First-principles data

With r2SCAN, we obtain for pyrochlore Sn2La2O7 a one-dimensional r.m.s. amplitude of vibration of lanthanum atoms at 298 K of 0.071 Å, a one-dimensional r.m.s. amplitude of vibration of tin atoms at 298 K of 0.054 Å and a one-dimensional r.m.s. amplitude of vibration of oxygen atoms at 298 K of 0.077 Å. With r2SCAN, we obtain for double perovskite IrLa2NaO6 a one-dimensional r.m.s. amplitude of vibration of sodium atoms at 298 K of 0.088 Å, a one-dimensional r.m.s. amplitude of vibration of lanthanum atoms at 298 K of 0.081 Å, a one-dimensional r.m.s. amplitude of vibration of iridium atoms at 298 K of 0.061 Å and a one-dimensional r.m.s. amplitude of vibration of oxygen atoms at 298 K of 0.092 Å. Calculations on GaNb3(PO4)6 (space group R3) with r2SCAN yield a one-dimensional r.m.s. amplitude of vibration of gallium atoms at 298 K of 0.074 Å, a one-dimensional r.m.s. amplitude of vibration of niobium atoms at 298 K of 0.065 Å, a one-dimensional r.m.s. amplitude of vibration of phosphorus atoms at 298 K of 0.073 Å and a one-dimensional r.m.s. amplitude of vibration of oxygen atoms at 298 K of 0.114 Å. Calculations on SrHfN2 (space group P4/nmm) with r2SCAN yield a one-dimensional r.m.s. amplitude of vibration of strontium atoms at 298 K of 0.093 Å, a one-dimensional r.m.s. amplitude of vibration of hafnium atoms at 298 K of 0.059 Å and a one-dimensional r.m.s. amplitude of vibration of nitrogen atoms at 298 K of 0.092 Å. Calculations on rocksalt MnN with r2SCAN yield a one-dimensional r.m.s. amplitude of vibration of manganese atoms at 298 K of 0.062 Å and a one-dimensional r.m.s. amplitude of vibration of nitrogen atoms at 298 K of 0.071 Å. With r2SCAN, we obtain for beta-ZrSi (space group Cmcm) a one-dimensional r.m.s. amplitude of vibration of zirconium atoms at 298 K of 0.058 Å and a one-dimensional r.m.s. amplitude of vibration of silicon atoms at 298 K of 0.065 Å. With r2SCAN, we obtain for orthorhombic Ba2PO3N (space group Pnma) a one-dimensional r.m.s. amplitude of vibration of barium atoms at 298 K of 0.091 Å, a one-dimensional r.m.s. amplitude of vibration of phosphorus atoms at 298 K of 0.072 Å, a one-dimensional r.m.s. amplitude of vibration of oxygen atoms at 298 K of 0.113 Å and a one-dimensional r.m.s. amplitude of vibration of nitrogen atoms at 298 K of 0.096 Å. Calculations on lithiowodginite (Ta3LiO8) with r2SCAN yield a one-dimensional r.m.s. amplitude of vibration of lithium atoms at 298 K of 0.148 Å, a one-dimensional r.m.s. amplitude of vibration of tantalum atoms at 298 K of 0.066 Å and a one-dimensional r.m.s. amplitude of vibration of oxygen atoms at 298 K of 0.080 Å. Calculations on cubic Ti2Ho2O7 (space group Fd-3m) with r2SCAN yield a one-dimensional r.m.s. amplitude of vibration of holmium atoms at 298 K of 0.114 Å, a one-dimensional r.m.s. amplitude of vibration of titanium atoms at 298 K of 0.098 Å and a one-dimensional r.m.s. amplitude of vibration of oxygen atoms at 298 K of 0.077 Å. Calculations on rhombohedral ScYSe3 (space group R3) with r2SCAN+rVV10 yield a one-dimensional r.m.s. amplitude of vibration of yttrium atoms at 298 K of 0.095 Å, a one-dimensional r.m.s. amplitude of vibration of scandium atoms at 298 K of 0.095 Å and a one-dimensional r.m.s. amplitude of vibration of selenium atoms at 298 K of 0.095 Å. Calculations on monoclinic TlBS3 (space group P2_1/c) with r2SCAN yield a one-dimensional r.m.s. amplitude of vibration of thallium atoms at 298 K of 0.214 Å, a one-dimensional r.m.s. amplitude of vibration of boron atoms at 298 K of 0.124 Å and a one-dimensional r.m.s. amplitude of vibration of sulfur atoms at 298 K of 0.141 Å. With r2SCAN, we obtain for orthorhombic RuSrO3 (space group Pnma) a one-dimensional r.m.s. amplitude of vibration of strontium atoms at 298 K of 0.081 Å, a one-dimensional r.m.s. amplitude of vibration of ruthenium atoms at 298 K of 0.051 Å and a one-dimensional r.m.s. amplitude of vibration of oxygen atoms at 298 K of 0.085 Å. With r2SCAN, we obtain for triclinic AuY3O6 (space group P-1) a one-dimensional r.m.s. amplitude of vibration of yttrium atoms at 298 K of 0.070 Å, a one-dimensional r.m.s. amplitude of vibration of gold atoms at 298 K of 0.060 Å and a one-dimensional r.m.s. amplitude of vibration of oxygen atoms at 298 K of 0.079 Å. With r2SCAN, we obtain for cubic AlRuFeNb (space group F-43m) a one-dimensional r.m.s. amplitude of vibration of niobium atoms at 298 K of 0.051 Å, a one-dimensional r.m.s. amplitude of vibration of iron atoms at 298 K of 0.057 Å, a one-dimensional r.m.s. amplitude of vibration of ruthenium atoms at 298 K of 0.051 Å and a one-dimensional r.m.s. amplitude of vibration of aluminum atoms at 298 K of 0.063 Å. Calculations on tetragonal AlCo8 (space group I4/mmm) with r2SCAN yield a one-dimensional r.m.s. amplitude of vibration of cobalt atoms at 298 K of 0.066 Å and a one-dimensional r.m.s. amplitude of vibration of aluminum atoms at 298 K of 0.071 Å. With r2SCAN, we obtain for ZrNi2P2 (space group I4/mmm) a one-dimensional r.m.s. amplitude of vibration of zirconium atoms at 298 K of 0.082 Å, a one-dimensional r.m.s. amplitude of vibration of nickel atoms at 298 K of 0.084 Å and a one-dimensional r.m.s. amplitude of vibration of phosphorus atoms at 298 K of 0.073 Å. With r2SCAN, we obtain for orthorhombic CdMg3O4 (space group Pmn2_1) a one-dimensional r.m.s. amplitude of vibration of magnesium atoms at 298 K of 0.080 Å, a one-dimensional r.m.s. amplitude of vibration of cadmium atoms at 298 K of 0.089 Å and a one-dimensional r.m.s. amplitude of vibration of oxygen atoms at 298 K of 0.083 Å. With r2SCAN, we obtain for monoclinic DyLiP4O12 (space group C2/c) a one-dimensional r.m.s. amplitude of vibration of lithium atoms at 298 K of 0.114 Å, a one-dimensional r.m.s. amplitude of vibration of dysprosium atoms at 298 K of 0.074 Å, a one-dimensional r.m.s. amplitude of vibration of phosphorus atoms at 298 K of 0.074 Å and a one-dimensional r.m.s. amplitude of vibration of oxygen atoms at 298 K of 0.099 Å. With r2SCAN+rVV10, we obtain for tetragonal SnInAgTe4 (space group I-4) a one-dimensional r.m.s. amplitude of vibration of silver atoms at 298 K of 0.163 Å, a one-dimensional r.m.s. amplitude of vibration of indium atoms at 298 K of 0.136 Å, a one-dimensional r.m.s. amplitude of vibration of tin atoms at 298 K of 0.123 Å and a one-dimensional r.m.s. amplitude of vibration of tellurium atoms at 298 K of 0.130 Å. Calculations on monoclinic TiBO3 (space group C2/c) with r2SCAN+U yield a one-dimensional r.m.s. amplitude of vibration of titanium atoms at 298 K of 0.061 Å, a one-dimensional r.m.s. amplitude of vibration of boron atoms at 298 K of 0.067 Å and a one-dimensional r.m.s. amplitude of vibration of oxygen atoms at 298 K of 0.074 Å. Calculations on orthorhombic In2O3 (space group Pbca) with r2SCAN yield a one-dimensional r.m.s. amplitude of vibration of indium atoms at 298 K of 0.064 Å and a one-dimensional r.m.s. amplitude of vibration of oxygen atoms at 298 K of 0.074 Å. With r2SCAN+rVV10, we obtain for rhombohedral GdCsS2 (space group R-3m) a one-dimensional r.m.s. amplitude of vibration of cesium atoms at 298 K of 0.127 Å, a one-dimensional r.m.s. amplitude of vibration of gadolinium atoms at 298 K of 0.085 Å and a one-dimensional r.m.s. amplitude of vibration of sulfur atoms at 298 K of 0.092 Å. With r2SCAN+rVV10, we obtain for KSnAsS5 (space group Pbam) a one-dimensional r.m.s. amplitude of vibration of potassium atoms at 298 K of 0.211 Å, a one-dimensional r.m.s. amplitude of vibration of tin atoms at 298 K of 0.130 Å, a one-dimensional r.m.s. amplitude of vibration of arsenic atoms at 298 K of 0.140 Å and a one-dimensional r.m.s. amplitude of vibration of sulfur atoms at 298 K of 0.151 Å. With r2SCAN, we obtain for orthorhombic IrCa7N6 (space group Ibam) a one-dimensional r.m.s. amplitude of vibration of calcium atoms at 298 K of 0.085 Å, a one-dimensional r.m.s. amplitude of vibration of iridium atoms at 298 K of 0.067 Å and a one-dimensional r.m.s. amplitude of vibration of nitrogen atoms at 298 K of 0.087 Å.